Computed values

We ran ωB97M-V//r²SCAN+rVV10 on CO adsorbed on bare α-quartz SiO2(0001), closed by siloxane bridges (coverage 0.70 per nm², intact) (remark: not checked against measurements) and found that its adsorption energy (negative if bound) is -0.13 eV.